Computed values

BaSrCaPbSe4 [P-1], P-1 order
functional: HSE06 hybrid DFT
average volume per atom: 30.8 Å3/atom

tetragonal Al8Ge [I4/mmm, tetragonal]
functional: HSE06 hybrid DFT
lowest zone-centre optic mode frequency (negative when imaginary): 77.55 cm-1

monoclinic Au2HgGeTe2S2 [C2, monoclinic]
functional: DFT (PBEsol)
mean bond length between the Au site and its 4 nearest neighbours: 2.742 Å

hexagonal Na3Sc3Ga2N6 [P-6, hexagonal]
functional: SevenNet-l3i5 (machine-learned potential)
average volume per atom: 13.8 Å3/atom

Zn7HgSe7Te [P3m1], +2% uniaxial strain along [0001], other dimensions held
functional: DFT (PBEsol)
remark: doubtful: the gap is so narrow that the bands may be crossed or inverted
theoretical E_g^dir: 0.029 eV

hexagonal TlYbS2 [P63/mmc, hexagonal], on the lattice of CsYbS2
functional: MS2
remark: 4f levels left out
theoretical E_g^dir: 2.274 eV

orthorhombic Li2PbGeS3Se [Cmc21, orthorhombic], Cm order with 39% unlike pairs
functional: WC
remark: doubtful: it includes the strain energy of another functional's geometry
heat of formation: -0.89 eV atom⁻¹

triclinic C10H20MgO12 [P-1, triclinic], at 1 GPa
functional: r2SCAN+D3(BJ)
effective mass of electrons: 2.01 m0

CrFe5Si2 [I4/mmm], on the lattice of CrFe5Al2
functional: PET-OMat-S (machine-learned potential)
elastic constant C11: 256.6 GPa
elastic constant C12: 24.25 GPa
elastic constant C13: 145.8 GPa
elastic constant C33: 145.3 GPa
elastic constant C44: 119.4 GPa

monoclinic ordered Hf0.5Zr0.5W2MoC3 [Pm, monoclinic]
functional: DFT (PBEsol)
heat of formation: -0.32 eV atom⁻¹

MnCo7 [Fm-3m]
functional: PBEsol+DMFT
max. long-lived d moment (PM state): 2.193 μB
largest equal-time local magnetic moment of any d shell: 2.819 μB

rhombohedral Sn3Be2Se4Te [R3m, rhombohedral], on the lattice of Cd3Be2Se4Te
functional: HISS
theoretical electronic band gap: 0.00 eV

tetragonal RuRh8 [I4/mmm, tetragonal], +2% biaxial strain in the (001) plane
functional: GFN1-xTB (tight binding)
strain energy: 10.93 meV atom⁻¹
average of the two in-plane principal stresses (tension taken as positive): 5.438 GPa

monoclinic ordered BiYTe1.5S1.5 [Pm, monoclinic]
functional: HSE06+D3
theoretical electronic band gap: 1.16 eV

cubic Sc2RuPd [Fm-3m, cubic]
functional: r2SCAN meta-GGA
average volume per atom: 17.0 Å3/atom

tetragonal ordered Mg1.5Zn0.5SnO3 [P4mm, tetragonal], at 4.5 GPa
functional: r2SCAN+D3(BJ)
theoretical electronic band gap: 1.89 eV

tetragonal ordered Ga0.2Al0.8N [I4/m, tetragonal]
functional: HSE06 hybrid DFT
average volume per atom: 8.4 Å3/atom

orthorhombic LaYScGaC [Pmmm, orthorhombic], +0.8% biaxial strain in the (001) plane
functional: r2SCAN meta-GGA
density of states within about 0.4 eV of the Fermi energy: 0.443 states/eV per atom
strain energy: 1.393 meV atom⁻¹
average of the two in-plane principal stresses (tension taken as positive): 1.210 GPa

tetragonal Sc3Cu4 [I4/mmm, tetragonal]
functional: SevenNet-0 (machine-learned potential)
average volume per atom: 16.5 Å3/atom

TiSn3S5Te3 [P3m1]
functional: HSE06+D3(BJ)
theoretical electronic band gap: 0.00 eV

trigonal Ge4Si5C3 [P3m1, trigonal], +1.6% biaxial strain in the (0001) plane
functional: r2SCAN meta-GGA
out-of-plane strain normal to (0001): -0.553 %

tetragonal ordered In0.4Ga0.2Al0.4N [I-4m2, tetragonal]
functional: r2SCAN meta-GGA
effective mass of electrons: 0.19 m0

FeCo2Al3 [I4/mmm]
functional: DFT-LDA
heat of formation: -0.63 eV atom⁻¹

rhombohedral Li2SnF6 [R3, rhombohedral], on the lattice of Li2PbF6
functional: PET-MAD-S 1.6 (machine-learned potential)
elastic constant C44: 14.78 GPa
ν (Hill average): 0.218
longitudinal sound speed in the polycrystalline material: 3.787 km/s
transverse sound velocity v_t of the polycrystalline aggregate: 2.274 km/s
elastic-constant Debye temperature T_D: 323.6 K

tetragonal Sr2ZrTaO6 [I4/m, tetragonal]
functional: r2SCAN meta-GGA
heat of formation: -3.35 eV atom⁻¹

hexagonal SrPdTl [P-62m, hexagonal]
functional: DFT (PBEsol)
Hill shear modulus: 23.57 GPa
VRH Young's modulus: 62.22 GPa
elastic constant C11: 85.66 GPa
elastic constant C12: 43.51 GPa
elastic constant C13: 46.84 GPa
elastic constant C33: 73.25 GPa

monoclinic ZrNbSnS6 [Cm, monoclinic]
functional: PET-MAD-S 1.6 (machine-learned potential)
remark: doubtful: it includes the strain energy of another functional's geometry
heat of formation: -1.14 eV atom⁻¹

Co8Fe4SnSi3 [Pm-3m]
functional: DFT (PBEsol)
heat of formation: -0.29 eV atom⁻¹

hexagonal MgNi2Te3 [P6322, hexagonal], -0.8% biaxial strain in the (0001) plane
functional: PET-OMat-S (machine-learned potential)
strain energy: 0.727 meV atom⁻¹
average of the two in-plane principal stresses (tension taken as positive): -0.665 GPa

Ge2Bi2Te5 [P1], P1 order with 44% unlike pairs
functional: HSE06 hybrid DFT
theoretical electronic band gap: 0.78 eV

tetragonal VNi5Cu2 [I4/mmm, tetragonal]
functional: LAK
density of states within about 0.2 eV of the Fermi energy: 0.687 states/eV per atom

tetragonal ordered ReCoPdGa0.5Al0.5 [P-4m2, tetragonal]
functional: r2SCAN meta-GGA
ρ: 12.20 g cm⁻³
average nearest-neighbor distance ⟨d_NN⟩: 2.655 Å
length of lattice vector a: 3.855 Å
c: 7.327 Å
mean bond length between the Re site and its 8 nearest neighbours: 2.659 Å